Calculated properties

When a two-dimensional (2D) nanosheet of ordered PbS₀.₅Te₀.₁₂₅Se₀.₃₇₅ is calculated with SevenNet-l3i5 (machine-learned potential), the E_mix (reference: Pb₂SSe and Pb₂STe sheets of the same type) is -0.945 meV/atom.